Simulation summary

Crystal, Symmetry, System, Theory, Remark, Result
sinoite (Si2N2O), -, "N_O-O_N pair, in its lowest form at each charge", DD-r2SCAN, the supercell may bias an open shell's anisotropy; not checked against measurements, "lowest eigenvalue of the elastic dipole tensor in charge state +1, with the Fermi level at the VBM (positive for lattice expansion) -4.4 eV; median eigenvalue of Pij for q = +1 and EF = Ev (positive = lattice expansion) -2.1 eV; largest eigenvalue of the defect force-dipole tensor at charge +1, with the Fermi level at the valence band edge (positive when the defect expands the lattice) 1.9 eV"
the gas-phase dissociation W(CO)5(SMe2)⁻ (in loosely held pieces) → W(CO)4(SMe2)⁻ + CO, -, -, ωB97M-V//ωB97X-D3(BJ), not checked against measurements, ΔE_diss(0 K) 1.10 eV
"CH2OH_ad → CH2_ad + OH_ad on ZrSi2(021) (Si-term., c < a < b)", -, -, harmonic transition-state theory on optB88-vdW//rev-vdW-DF2, the same calculation in rev-vdW-DF2 missed its lab check on barriers, "log10(kf/s⁻¹) at 200 °C 3.8; log10(kf/s⁻¹) at 300 °C 5.5; log10(kf/s⁻¹) at 400 °C 6.7; 300 °C reverse rate constant per site at unit coverages, log10(k/s⁻¹) -6.6"
ZrSiO4, I41/amd, "Y on Zr's site next to a vacancy of O, charge -1, atom: Si with 3 O at 1.67 to 1.69 Å, 1.4 Å from the defect", r2SCAN, the vacancy's electrons may be shared out unevenly, QTAIM atomic charge of Si in the ground state 1.86 e; change in Si Bader charge relative to the perfect crystal -1.33 e
amorphous In-Zn-O with In:Zn = 1:1, -, "O atom (bonded to 3 In and 1 Zn; 2.82 Å from the defect) at an O vacancy holding two H (charge 0; as two H on metals; the missing O was bonded to 3 In; nearest metals In at 1.9 Å, In at 2.3 Å, In at 2.4 Å, Zn at 3.2 Å and Zn at 3.3 Å)", r2SCAN, such values missed their lab check; a learned potential made the glass; includes a lasting rearrangement of the glass, C_Q(¹⁷O) 2.97 MHz; asymmetry parameter of the nuclear quadrupole interaction 0.27
diffusion of the interstitial C along the Σ3 (112)[1-10] symmetric tilt grain boundary in L12 Al3Sc, -, -, r2SCAN, not checked against measurements, segregation energy referenced to the identical defect in bulk Al3Sc (negative values favor segregation) -0.79 eV
HfZrO4, Pc, "La on Hf's site next to La on Zr's site, polar orthorhombic phase, Hf and Zr in alternate (001) planes, charge -1, spin 1/2, about C1 symmetry, nucleus: La with 8 O at 2.22 to 3.00 Å, part of the defect, 6.36 Å from the atom with the most spin", HSE06, this charge is never the stable one; the defect's images may have set the spin's place, Voronoi spin population of the atom 0.000 electrons
amorphous In-Zn-O with In:Zn = 2:1, -, "In atom (with a share of the trapped electrons; neighbours O at 2.10, 2.10 and 2.14 Å; nearest metal In at 2.84 Å; 1.42 Å from the defect) at an O vacancy (charge 0; the missing O was bonded to 4 In; nearest metals In at 1.4 Å, In at 2.0 Å, In at 2.4 Å, In at 2.8 Å and Zn at 3.7 Å)", r2SCAN, a learned potential made the glass, "change in atomic-sphere s occupancy Δns (same atom, with the defect minus without) 0.14"
homogeneous gas-phase protolytic reaction between SiCl(CH3)3 and HBr producing SiBr(CH3)3 and HCl, -, -, transition-state theory with Eckart tunneling on ωB97M-V//ωB97X-D3(BJ), this method missed its lab check on rates, "log₁₀ reaction probability per collision (100 °C, high-pressure limit) -24.4; log₁₀ reaction probability per collision (200 °C, high-pressure limit) -20.0; log₁₀ reaction probability per collision (300 °C, high-pressure limit) -17.2; log₁₀ reaction probability per collision (400 °C, high-pressure limit) -15.1"
C1 W1, P-6m2, "point defect Y_W, rich limits set by the pure elements or spontaneous vacancies, ignoring other compounds", optB86b-vdW on r2SCAN geometries, not checked against measurements; may not be converged with the cell's size, heat of solution of bulk yttrium at the W-rich limit 3.74 eV; heat of solution of bulk yttrium at the C-rich limit 3.24 eV
"gaseous CuC8F12H6O5P, the monomer of Cu4(C6H6F9O3P)4(O2CCF3)4 (C6H6F9O3P has SMILES FC(F)(F)COP(OCC(F)(F)F)OCC(F)(F)F)", -, "from the crystal with space group C2/c, 2 formula units per primitive cell, an ordered model of a disordered crystal", rev-vdW-DF2, -, magnitude of the molecular dipole 6.68 D
BN, F-43m, "B on N's site, charge +3, spin 1/2, about C1 symmetry, nucleus: B with 3 N at 1.48 to 1.60 Å and 1 B at 1.67 Å, 1.67 Å from the atom with the most spin", r2SCAN on HSE06 geometries, this charge is never the stable one; in a test radical the isotropic part was over 25% off the all-electron value, isotropic hyperfine parameter a for ¹¹B 43.9 MHz; ¹¹B anisotropic hyperfine constant b (A∥ = a + 2b) 12.5 MHz